Relaxed structures from a DFT study of Al(CH3)2Cl adsorbed on Al-terminated Ni2Al3(10-11)

They can include metastable forms and reference structures, such as a clean host or a free molecule. Learned potentials proposed many of the starting structures, and made any amorphous part.

A slab (Al61C2ClH6Ni30), relaxed in rev-vdW-DF2 with the first 50 atoms held:
100
Lattice="11.7163 0 0 -5.5533 10.3166 0 0 0 27.5" pbc="T T F"
Al 5.361 1.13 6
Al 1.908 3.193 6
Al -1.546 5.256 6
Al 6.716 7.32 6
Al 3.262 9.383 6
Al 2.685 0.572 6.108
Al 8.154 1.882 6.054
Al -0.769 2.635 6.108
Al 4.7 3.946 6.054
Al 7.493 4.698 6.108
Al 1.246 6.009 6.054
Al 4.039 6.762 6.108
Al -2.208 8.072 6.054
Al 0.585 8.825 6.108
Al 6.055 10.136 6.054
Ni 9.837 0.777 7.418
Ni 6.383 2.841 7.418
Ni 2.929 4.904 7.418
Ni -0.524 6.967 7.418
Ni -3.978 9.031 7.418
Ni 7.162 0.221 7.528
Ni 3.708 2.284 7.528
Ni 0.254 4.348 7.528
Ni -3.2 6.411 7.528
Ni 5.063 8.474 7.528
Al 2.598 0.427 8.839
Al -0.856 2.49 8.839
Al 7.407 4.553 8.839
Al 3.953 6.617 8.839
Al 0.499 8.68 8.839
Al 5.391 1.179 8.892
Al 8.184 1.932 8.946
Al 1.937 3.243 8.892
Al 4.73 3.995 8.946
Al -1.517 5.306 8.892
Al 1.276 6.059 8.946
Al 6.746 7.369 8.892
Al -2.178 8.122 8.946
Al 3.292 9.433 8.892
Al 6.085 10.185 8.946
Ni 7.074 0.074 10.257
Ni 3.62 2.138 10.257
Ni 0.166 4.201 10.257
Ni -3.287 6.264 10.257
Ni 4.975 8.328 10.257
Ni 0.945 1.582 10.366
Ni 9.207 3.645 10.366
Ni 5.753 5.708 10.366
Ni 2.299 7.771 10.366
Ni -1.155 9.835 10.366
Al 4.661 3.856 11.64
Al 1.19 5.919 11.641
Al -2.261 7.993 11.639
Al 2.61 0.44 11.703
Al 8.102 1.778 11.692
Al -0.857 2.493 11.688
Al 7.41 4.557 11.701
Al 3.97 6.639 11.711
Al 0.505 8.704 11.71
Al 5.99 10.044 11.679
Al 5.41 1.226 11.776
Al 1.964 3.281 11.767
Al -1.499 5.34 11.779
Al 6.781 7.41 11.765
Al 3.317 9.483 11.765
Ni 0.858 1.415 13.17
Ni 9.094 3.473 13.19
Ni 5.633 5.532 13.178
Ni 2.18 7.579 13.162
Ni -1.264 9.641 13.185
Ni 9.893 0.867 13.252
Ni 6.499 2.907 13.314
Ni 2.991 4.968 13.267
Ni -0.491 7.048 13.276
Ni -3.956 9.156 13.296
Al 2.78 0.667 14.447
Al -0.719 2.708 14.417
Al 4.565 3.626 14.401
Al 7.536 4.859 14.426
Al 1.093 5.743 14.417
Al 6.581 7.401 14.44
Al -2.431 7.779 14.397
Al 3.282 9.322 14.449
Al 5.468 1.057 14.46
Al 1.907 3.174 14.469
Al -1.554 5.234 14.486
Al 4.031 6.781 14.486
Al 0.625 8.856 14.475
Al 5.954 10.056 14.61
Al 8.138 1.7 14.685
H 8.25 3.041 16.446
Al 3.349 10.266 16.815
Cl 11.296 0.195 16.939
C 8.298 2.016 16.87
H 7.37 1.895 17.451
H 9.146 2.127 17.575
C 2.817 9.616 18.591
H 1.72 9.547 18.672
H 3.227 8.61 18.772
H 3.175 10.276 19.397

A slab (Al61C2ClH6Ni30), relaxed in rev-vdW-DF2 with the first 50 atoms held:
100
Lattice="11.7163 0 0 -5.5533 10.3166 0 0 0 27.5" pbc="T T F"
Al 5.361 1.13 6
Al 1.908 3.193 6
Al -1.546 5.256 6
Al 6.716 7.32 6
Al 3.262 9.383 6
Al 2.685 0.572 6.108
Al 8.154 1.882 6.054
Al -0.769 2.635 6.108
Al 4.7 3.946 6.054
Al 7.493 4.698 6.108
Al 1.246 6.009 6.054
Al 4.039 6.762 6.108
Al -2.208 8.072 6.054
Al 0.585 8.825 6.108
Al 6.055 10.136 6.054
Ni 9.837 0.777 7.418
Ni 6.383 2.841 7.418
Ni 2.929 4.904 7.418
Ni -0.524 6.967 7.418
Ni -3.978 9.031 7.418
Ni 7.162 0.221 7.528
Ni 3.708 2.284 7.528
Ni 0.254 4.348 7.528
Ni -3.2 6.411 7.528
Ni 5.063 8.474 7.528
Al 2.598 0.427 8.839
Al -0.856 2.49 8.839
Al 7.407 4.553 8.839
Al 3.953 6.617 8.839
Al 0.499 8.68 8.839
Al 5.391 1.179 8.892
Al 8.184 1.932 8.946
Al 1.937 3.243 8.892
Al 4.73 3.995 8.946
Al -1.517 5.306 8.892
Al 1.276 6.059 8.946
Al 6.746 7.369 8.892
Al -2.178 8.122 8.946
Al 3.292 9.433 8.892
Al 6.085 10.185 8.946
Ni 7.074 0.074 10.257
Ni 3.62 2.138 10.257
Ni 0.166 4.201 10.257
Ni -3.287 6.264 10.257
Ni 4.975 8.328 10.257
Ni 0.945 1.582 10.366
Ni 9.207 3.645 10.366
Ni 5.753 5.708 10.366
Ni 2.299 7.771 10.366
Ni -1.155 9.835 10.366
Al 1.211 5.922 11.639
Al -2.257 7.989 11.636
Al 5.996 10.068 11.646
Al 2.613 0.453 11.711
Al 5.417 1.234 11.73
Al 8.084 1.786 11.705
Al -0.845 2.507 11.718
Al 4.656 3.848 11.683
Al 7.424 4.586 11.738
Al 3.968 6.633 11.713
Al 0.525 8.721 11.726
Al 1.961 3.288 11.77
Al -1.478 5.346 11.752
Al 6.762 7.425 11.758
Al 3.328 9.479 11.759
Ni 0.846 1.396 13.197
Ni 9.118 3.483 13.164
Ni 5.642 5.542 13.19
Ni 2.185 7.59 13.179
Ni -1.268 9.631 13.185
Ni 9.82 0.91 13.334
Ni 6.445 2.921 13.257
Ni 3.029 4.964 13.308
Ni -0.454 7.048 13.251
Ni -3.944 9.144 13.265
Al 5.442 1.082 14.374
Al -1.526 5.238 14.441
Al 1.109 5.717 14.405
Al 6.683 7.334 14.449
Al -2.399 7.76 14.39
Al 3.129 9.451 14.428
Al 5.835 9.876 14.409
Al 2.771 0.64 14.464
Al -0.696 2.72 14.46
Al 1.973 3.145 14.461
Al 7.543 4.791 14.514
Al 4.073 6.88 14.451
Al 0.581 8.836 14.515
Al 4.661 3.752 14.616
Al 8.077 1.938 14.783
H 8.2 0.761 16.769
C 8.119 1.855 16.921
Al 7.339 3.969 16.89
Cl 4.983 3.792 16.995
H 9.044 2.147 17.446
H 7.28 1.878 17.649
C 7.867 4.554 18.69
H 8.963 4.574 18.799
H 7.498 5.575 18.876
H 7.462 3.904 19.481

A slab (Al61C2ClH6Ni30), relaxed in rev-vdW-DF2 with the first 50 atoms held:
100
Lattice="11.7163 0 0 -5.5533 10.3166 0 0 0 27.5" pbc="T T F"
Al 5.361 1.13 6
Al 1.908 3.193 6
Al -1.546 5.256 6
Al 6.716 7.32 6
Al 3.262 9.383 6
Al 2.685 0.572 6.108
Al 8.154 1.882 6.054
Al -0.769 2.635 6.108
Al 4.7 3.946 6.054
Al 7.493 4.698 6.108
Al 1.246 6.009 6.054
Al 4.039 6.762 6.108
Al -2.208 8.072 6.054
Al 0.585 8.825 6.108
Al 6.055 10.136 6.054
Ni 9.837 0.777 7.418
Ni 6.383 2.841 7.418
Ni 2.929 4.904 7.418
Ni -0.524 6.967 7.418
Ni -3.978 9.031 7.418
Ni 7.162 0.221 7.528
Ni 3.708 2.284 7.528
Ni 0.254 4.348 7.528
Ni -3.2 6.411 7.528
Ni 5.063 8.474 7.528
Al 2.598 0.427 8.839
Al -0.856 2.49 8.839
Al 7.407 4.553 8.839
Al 3.953 6.617 8.839
Al 0.499 8.68 8.839
Al 5.391 1.179 8.892
Al 8.184 1.932 8.946
Al 1.937 3.243 8.892
Al 4.73 3.995 8.946
Al -1.517 5.306 8.892
Al 1.276 6.059 8.946
Al 6.746 7.369 8.892
Al -2.178 8.122 8.946
Al 3.292 9.433 8.892
Al 6.085 10.185 8.946
Ni 7.074 0.074 10.257
Ni 3.62 2.138 10.257
Ni 0.166 4.201 10.257
Ni -3.287 6.264 10.257
Ni 4.975 8.328 10.257
Ni 0.945 1.582 10.366
Ni 9.207 3.645 10.366
Ni 5.753 5.708 10.366
Ni 2.299 7.771 10.366
Ni -1.155 9.835 10.366
Al 8.098 1.801 11.645
Al 1.199 5.914 11.643
Al -2.263 7.997 11.646
Al 6.005 10.046 11.629
Al 2.619 0.461 11.727
Al -0.838 2.519 11.708
Al 4.647 3.845 11.684
Al 7.408 4.56 11.714
Al 3.961 6.618 11.694
Al 0.504 8.693 11.695
Al 5.425 1.223 11.773
Al 1.965 3.288 11.754
Al -1.496 5.353 11.761
Al 6.765 7.4 11.778
Al 3.316 9.47 11.77
Ni 9.884 0.862 13.248
Ni 0.828 1.389 13.158
Ni 9.118 3.47 13.174
Ni 5.644 5.529 13.199
Ni 2.195 7.593 13.158
Ni -1.258 9.673 13.224
Ni 6.393 2.931 13.33
Ni 3.005 4.974 13.283
Ni -0.47 7.046 13.257
Ni -3.938 9.102 13.267
Al 8.01 1.65 14.412
Al 1.865 3.178 14.43
Al 1.122 5.768 14.423
Al 4.083 6.883 14.427
Al -2.362 7.791 14.42
Al 0.63 8.867 14.431
Al 5.867 9.846 14.403
Al 2.666 0.61 14.494
Al 5.361 1.113 14.531
Al -0.735 2.662 14.474
Al 7.569 4.769 14.453
Al -1.506 5.214 14.459
Al 6.715 7.29 14.489
Al 3.202 9.401 14.48
Al 4.592 3.812 14.633
H 5.327 4.795 16.465
Al 3.499 2.254 16.625
C 4.55 4.103 16.848
Cl 5.312 0.876 17.029
H 3.737 4.745 17.223
H 5.069 3.631 17.701
C 2.334 2.207 18.208
H 1.55 2.979 18.151
H 1.831 1.23 18.29
H 2.912 2.369 19.133

A slab (Al61C2ClH6Ni30), relaxed in rev-vdW-DF2 with the first 50 atoms held:
100
Lattice="11.7163 0 0 -5.5533 10.3166 0 0 0 27.5" pbc="T T F"
Al 5.361 1.13 6
Al 1.908 3.193 6
Al -1.546 5.256 6
Al 6.716 7.32 6
Al 3.262 9.383 6
Al 2.685 0.572 6.108
Al 8.154 1.882 6.054
Al -0.769 2.635 6.108
Al 4.7 3.946 6.054
Al 7.493 4.698 6.108
Al 1.246 6.009 6.054
Al 4.039 6.762 6.108
Al -2.208 8.072 6.054
Al 0.585 8.825 6.108
Al 6.055 10.136 6.054
Ni 9.837 0.777 7.418
Ni 6.383 2.841 7.418
Ni 2.929 4.904 7.418
Ni -0.524 6.967 7.418
Ni -3.978 9.031 7.418
Ni 7.162 0.221 7.528
Ni 3.708 2.284 7.528
Ni 0.254 4.348 7.528
Ni -3.2 6.411 7.528
Ni 5.063 8.474 7.528
Al 2.598 0.427 8.839
Al -0.856 2.49 8.839
Al 7.407 4.553 8.839
Al 3.953 6.617 8.839
Al 0.499 8.68 8.839
Al 5.391 1.179 8.892
Al 8.184 1.932 8.946
Al 1.937 3.243 8.892
Al 4.73 3.995 8.946
Al -1.517 5.306 8.892
Al 1.276 6.059 8.946
Al 6.746 7.369 8.892
Al -2.178 8.122 8.946
Al 3.292 9.433 8.892
Al 6.085 10.185 8.946
Ni 7.074 0.074 10.257
Ni 3.62 2.138 10.257
Ni 0.166 4.201 10.257
Ni -3.287 6.264 10.257
Ni 4.975 8.328 10.257
Ni 0.945 1.582 10.366
Ni 9.207 3.645 10.366
Ni 5.753 5.708 10.366
Ni 2.299 7.771 10.366
Ni -1.155 9.835 10.366
Al 8.12 1.794 11.643
Al 4.661 3.86 11.639
Al 1.195 5.924 11.646
Al -2.268 8.006 11.643
Al 2.606 0.444 11.711
Al 1.978 3.282 11.748
Al 7.422 4.573 11.712
Al 3.977 6.651 11.724
Al 0.509 8.703 11.704
Al 5.993 10.041 11.681
Al 5.418 1.217 11.779
Al -0.819 2.555 11.784
Al -1.502 5.368 11.751
Al 6.778 7.41 11.761
Al 3.31 9.479 11.751
Ni 0.833 1.406 13.184
Ni 9.095 3.467 13.188
Ni 5.641 5.514 13.198
Ni 2.192 7.582 13.194
Ni -1.262 9.651 13.214
Ni 9.913 0.828 13.256
Ni 6.445 2.92 13.284
Ni 2.981 4.988 13.251
Ni -0.482 7.077 13.255
Ni -3.958 9.133 13.292
Al 2.732 0.674 14.447
Al 8.028 1.596 14.422
Al 1.819 3.208 14.429
Al 4.503 3.638 14.402
Al -1.512 5.217 14.437
Al 1.084 5.762 14.426
Al 6.625 7.352 14.442
Al -2.416 7.764 14.401
Al 0.663 8.909 14.449
Al 3.342 9.325 14.423
Al 5.373 1.105 14.488
Al 7.556 4.806 14.451
Al 4.052 6.774 14.502
Al -0.831 2.606 14.655
Al 5.993 10.031 14.666
Cl -5.473 10.232 16.966
Al -0.703 2.197 17.246
H 8.582 1.27 17.475
H 1.754 2.887 17.754
C 9.212 1.977 18.043
H 8.676 2.941 18.076
C 0.777 3.045 18.242
H 0.623 4.135 18.317
H 9.267 1.597 19.077
H 0.856 2.652 19.269

A slab (Al61C2ClH6Ni30), relaxed in rev-vdW-DF2 with the first 50 atoms held:
100
Lattice="11.7163 0 0 -5.5533 10.3166 0 0 0 27.5" pbc="T T F"
Al 5.361 1.13 6
Al 1.908 3.193 6
Al -1.546 5.256 6
Al 6.716 7.32 6
Al 3.262 9.383 6
Al 2.685 0.572 6.108
Al 8.154 1.882 6.054
Al -0.769 2.635 6.108
Al 4.7 3.946 6.054
Al 7.493 4.698 6.108
Al 1.246 6.009 6.054
Al 4.039 6.762 6.108
Al -2.208 8.072 6.054
Al 0.585 8.825 6.108
Al 6.055 10.136 6.054
Ni 9.837 0.777 7.418
Ni 6.383 2.841 7.418
Ni 2.929 4.904 7.418
Ni -0.524 6.967 7.418
Ni -3.978 9.031 7.418
Ni 7.162 0.221 7.528
Ni 3.708 2.284 7.528
Ni 0.254 4.348 7.528
Ni -3.2 6.411 7.528
Ni 5.063 8.474 7.528
Al 2.598 0.427 8.839
Al -0.856 2.49 8.839
Al 7.407 4.553 8.839
Al 3.953 6.617 8.839
Al 0.499 8.68 8.839
Al 5.391 1.179 8.892
Al 8.184 1.932 8.946
Al 1.937 3.243 8.892
Al 4.73 3.995 8.946
Al -1.517 5.306 8.892
Al 1.276 6.059 8.946
Al 6.746 7.369 8.892
Al -2.178 8.122 8.946
Al 3.292 9.433 8.892
Al 6.085 10.185 8.946
Ni 7.074 0.074 10.257
Ni 3.62 2.138 10.257
Ni 0.166 4.201 10.257
Ni -3.287 6.264 10.257
Ni 4.975 8.328 10.257
Ni 0.945 1.582 10.366
Ni 9.207 3.645 10.366
Ni 5.753 5.708 10.366
Ni 2.299 7.771 10.366
Ni -1.155 9.835 10.366
Al 8.099 1.802 11.64
Al 4.656 3.858 11.64
Al 1.202 5.927 11.646
Al 6.004 10.057 11.647
Al 2.606 0.443 11.709
Al -0.844 2.513 11.711
Al -1.469 5.356 11.725
Al 3.967 6.637 11.71
Al 6.767 7.434 11.726
Al -2.263 7.98 11.677
Al 0.509 8.694 11.708
Al 5.412 1.214 11.771
Al 1.963 3.281 11.775
Al 7.446 4.619 11.77
Al 3.313 9.474 11.775
Ni 0.827 1.404 13.205
Ni 9.086 3.461 13.188
Ni 5.648 5.516 13.184
Ni 2.199 7.584 13.205
Ni -1.26 9.659 13.202
Ni 9.897 0.857 13.277
Ni 6.426 2.912 13.261
Ni 2.971 4.994 13.277
Ni -0.499 7.071 13.281
Ni -3.899 9.1 13.283
Al 7.997 1.607 14.424
Al 4.534 3.679 14.424
Al -1.637 5.281 14.382
Al 1.042 5.729 14.412
Al 6.779 7.251 14.385
Al 5.906 9.825 14.413
Al 2.72 0.658 14.458
Al 5.349 1.112 14.474
Al -0.738 2.737 14.453
Al 1.883 3.186 14.482
Al 4.114 6.837 14.452
Al 0.646 8.899 14.457
Al 3.269 9.357 14.482
Al 7.466 4.656 14.614
Al -2.283 7.944 14.617
Cl -2.271 7.957 16.937
Al 8.168 5.879 17.007
H 6.054 7.378 17.445
H -1.274 4.653 17.469
C -2.264 4.703 17.947
C 6.529 6.507 17.923
H 9.063 3.672 18.004
H 5.774 5.703 17.964
H -2.119 5.067 18.979
H 6.777 6.791 18.96
